Simulation summary

| compound | space group | system | theory | remark | result |
|---|---|---|---|---|---|
| In₂GaAs₂Sb | P-3m1, #164 | -1.6% biaxial strain in the (0001) plane | MACE-MPA-0 (machine-learned potential) | - | atomic volume 23.4 Å^3/atom |
| Sc₂BiO₄I | P4/mmm, #123 | - | DFT (r2SCAN) | - | calculated energy gap 2.43 eV |
| Ba₂SrTi₃O₉ | Pmm2, #25 | -3.6% uniaxial strain along [001] | SevenNet-l3i5+D3(BJ) (machine-learned potential) | doubtful | strain energy E_s 6.230 meV per atom; axial stress under uniaxial loading (tensile positive) -5.080 GPa |
| TiSiO₄ | P2, #3 | - | PBEsol0 | - | calculated E_g^dir 6.330 eV |
| Sn₆S₅Se | P2/m, #10 | - | DFT (r2SCAN) | - | E_form -0.39 eV/atom |
| ordered Cd₀.₇₅Zn₀.₂₅Se | Pm, #6 | - | Stillinger-Weber (force field) | - | lowest ω_opt(Γ) (< 0 if imaginary) 72.78 cm⁻¹ |
| half-Heusler YPdBi | F-43m | - | SevenNet-l3i5 (machine-learned potential) | - | E_form -0.95 eV/atom |
| Pd₂Ni₂GeSi₃ | Pm, #6 | -0.75% biaxial strain in the (001) plane | DFT-PBEsol | - | DOS near E_F (about ±0.2 eV) 0.337 states/eV per atom; strain energy E_s 1.247 meV per atom; half-trace of the in-plane stress tensor (compression negative) -1.743 GPa |
| ordered Ti₀.₅Zr₀.₅S₂ | P-3m1, #164 | - | PBE+D3(BJ) | doubtful: the gap is so narrow that the bands may be crossed or inverted | calculated E_g^dir 0.309 eV |
| ordered Al₀.₇₅In₀.₂₅N | I4/mmm, #139 | +2.4% uniaxial strain along [001] | DFT (r2SCAN) | - | strain energy E_s 5.048 meV per atom; axial stress under uniaxial loading (tensile positive) 6.998 GPa |
| SnZn₆SeTe₆ | Cm, #8 | - | HSE06@PBE | - | calculated energy gap 0.64 eV |
| YPt₂Ga₂ | I4/mmm, #139 | -3% biaxial strain in the (110) plane | optB88-vdW | - | DOS near E_F (about ±0.2 eV) 0.496 states/eV per atom |
| W2TiMoSe8 | Pmm2 | at 0.5 GPa | rev-vdW-DF2 | - | calculated energy gap 0.00 eV |
| In4S3Se3 | P2/m | - | PBE+D3(BJ) | - | E_form -0.56 eV/atom |
| Al₂InGaO₆ | P-6m2, #187 | - | DFT-PBEsol | - | atomic volume 10.9 Å^3/atom |
| V₆O₇F₅ | Amm2, #38 | Amm2 order with 62% unlike pairs | DFT (r2SCAN) | - | magnetic moment 0.61 μ_B/atom |
| WNbC₂ | Pmm2, #25 | - | DFT (LDA) | - | calculated energy gap 0.00 eV |
| HfZrCN | R3m, #160 | - | rev-vdW-DF2 | - | DOS near E_F (about ±0.2 eV) 0.243 states/eV per atom; mean Fermi velocity ⟨v_F⟩ 8.511 10⁵ m/s |
| ScGaN2 | Pmmn | - | DFT-PBE | - | atomic volume 10.7 Å^3/atom |
| MgMn₄S₆ | R-3, #148 | -1.2% biaxial strain in the (0001) plane | DFT-PBE | - | DOS near E_F (about ±0.4 eV) 0.561 states/eV per atom; spin polarization ratio near the Fermi energy -1.65 %; largest single-site spin moment (m_max) 3.160 Bohr magnetons |
| Mn₂CoAuP₂ | Pmn2₁, #31 | - | r2SCAN+rVV10 | doubtful: it includes the strain energy of another functional's geometry | E_form -0.24 eV/atom |
| Co₃Ni₂Si₁₀ | C2/m, #12 | -2% uniaxial strain along [001] | DFT-PBEsol | - | unit cell dimension a 6.540 angstrom; lattice constant b 3.791 angstrom; lattice parameter c 15.23 angstrom; mass density 5.101 g/cm³; average nearest-neighbor distance 2.270 angstrom; minimum distance from Si to its nearest neighbors 2.235 angstrom |
| Mg2BrCl3 | Cm | - | PBE+D3(BJ) | - | atomic volume 23.3 Å^3/atom |
| Ta₃Al₂C₃Si₂ | R3m, #160 | - | DFT-PBEsol | - | DOS near E_F (about ±0.2 eV) 0.231 states/eV per atom |